DFT results

* titanium tantalum germanide Ti₂TaGe₂ (#127), (100) slab, t_film = 13.5 Å: r2SCAN+D3(BJ)-ATM work function 4.22 eV
* Zr₂Al₃ intermetallic (#43), (100) slab, t_film = 11.9 Å: DFT-HSE06 work function 3.81 eV
* zirconium titanium tantalum nitride Zr₃Ti₂TaN₆ (#12), (010) slab, t_film = 4.7 Å: DFT-HSE06 work function 2.80 eV
* TaCu, (101) film, about 10 Å thick ({221} on the underlying cubic axes), with Al for the outermost Cu: DFT-r2SCAN work function 4.63 eV
* Mg₃YCu₃ intermetallic, thin (0001)-oriented layer, about 9 Å thick, orientation given in the ordered crystal's axes, with cadmium in place of the outermost magnesium: DFT-HSE06 work function 3.76 eV
* indium selenide In₃Se₂ (#43), (100) slab, t_film = 12.1 Å: DFT (LDA) (remark: doubtful) work function 4.86 eV
* MgLaCu₂Al intermetallic (#119), (100) slab, t_film = 4.1 Å: TM work function 3.08 eV
* Ti₃C₂N(010) (#71), t_film = 6.4 Å: DFT-r2SCAN work function 3.66 eV
* cesium rhodium nickel sulfide Cs₂Rh₂NiS₄ (#69), (110) slab, t_film = 5.1 Å: DFT-PBEsol work function 3.01 eV
* Pd₆AuZn₂ intermetallic, thin (010)-oriented layer, thickness ≈ 11 Å, indexed as {001} in the underlying tetragonal cell, Ni substituted for the outermost Pd: DFT-PBEsol work function 4.80 eV
* BaAl2Sn2 (I4/mmm), (100) surface, 9.3 Å film: DFT-r2SCAN work function 3.97 eV
* MoPt₂Si₂Ge, thin (010)-oriented layer, about 9 Å thick, orientation given in the ordered crystal's axes, with tin in place of the outermost silicon: optB88-vdW work function 4.48 eV